[r2SCAN+rVV10] a-SiO₂ slab with 4.1 surface OH per nm², reaction O-[C8H11O2Si]* + HfCl4 → O-HfCl3* + [C8H11O2Si]Cl at a full inhibitor layer of trimethoxy(phenyl)silane (bound by SiPh(OMe)3 + H* → SiC8H11O2* + CH4O; 2.1 per nm²), less one molecule per cell,, slab cell with a surface area of 1.45 nm² (remark: one patch of a glass that a learned potential made; the reference layer relaxed to a lower form; the slab has a lower form): reacting Si-Cl distance at the transition state = 2.29 Å, reacting Hf-O distance at the transition state = 2.14 Å, reacting Si-O distance at the transition state = 2.22 Å, reacting Hf-Cl distance at the transition state = 2.58 Å
[LAK with a full core hole on r2SCAN geometries] underdense amorphous InGaZnO₄ of density 5.24 g/cm³, O atom (neighbours Ga at 1.79 Å (which has 4 O), Zn at 1.91 Å (4 O), Zn at 1.96 Å (4 O)), quenched structure 1, no defects, broadening of 1 eV, energy axis shifted so the ZnO peak matches experiment (remark: such values missed their lab check; a learned potential made the glass): X-ray absorption onset E_onset at the O K edge (0.25 Mb criterion) = 531.97 eV, center of gravity of the O K-edge absorption from 528 to 548 eV = 538.35 eV, O K-edge XAS peak position (1st of 2 peaks) = 534.3 eV, O K-edge XAS peak position (peak 2 of 2) = 536.1 eV
[HSE06 ΔSCF on r2SCAN geometries] diamond cubic silicon, nearest-neighbor Se_Si–Nᵢ pair, charge +1, atom: N with 3 Si at 1.71 to 1.76 Å, part of the defect (remark: such values missed their lab check; one k-point can split like atoms by about 0.3 eV): N 1s core-level binding energy shift relative to substitutional N on the Si site in charge state -1 = -0.22 eV
[r2SCAN+rVV10] a free-standing (100) film of 12 cation layers cut from tetragonal (P42/nmc) HfO2, indexed on a 3.6 × 3.6 × 5.2 Å cell, bare (remark: not checked against measurements; it may have no barrier to the lower form; only metastable): mean cation q_Bader (cation layer 7 from the higher-E_vac face) = 2.68 e, mean cation q_Bader (cation layer 8 from the higher-E_vac face) = 2.66 e, mean cation q_Bader (cation layer 9 from the higher-E_vac face) = 2.67 e, mean cation q_Bader (cation layer 10 from the higher-E_vac face) = 2.64 e, mean cation q_Bader (cation layer 11 from the higher-E_vac face) = 2.63 e, mean cation q_Bader (cation layer 12 from the higher-E_vac face) = 2.60 e
[rev-vdW-DF2] Mo(CH2CHCH2)Cp(CO) adsorbed on Mo(110) (remark: some starts fell apart, so it may be short-lived): C–O bond distance in the adsorbate = 1.35 Å
[transition-state theory on rev-vdW-DF2//r2SCAN+rVV10] bare ruthenium(0001), reaction HfCpCl3 → C5H4Cl3Hf* + H* (by C-H scission; HfCpCl3 = trichloro(cyclopentadienyl)hafnium) at a full inhibitor layer of bis(dimethylamino)dimethylsilane (bound by SiMe2(NMe2)2 → SiC6H17N2* + ½ H2; 1.9 per nm²), cell footprint 1.57 nm², gas pressure set to 10 Pa (remark: not checked against measurements; assumes that the H is carried off; the inhibitors move aside, over an unknown barrier; with estimated vibrations): common logarithm of the net per-site reaction rate in s⁻¹ at 150 °C, competition from other reactions ignored = -10.7, common logarithm of the net per-site reaction rate in s⁻¹ at 250 °C, competition from other reactions ignored = -9.0, common logarithm of the net per-site reaction rate in s⁻¹ at 350 °C, competition from other reactions ignored = -7.9
[HSE] N_S–V_S complex with both defects in the same S plane of free-standing monolayer 2H-WS₂ (remark: not checked against measurements): neutral-defect formation energy versus N₂(g) and α-S = 5.07 eV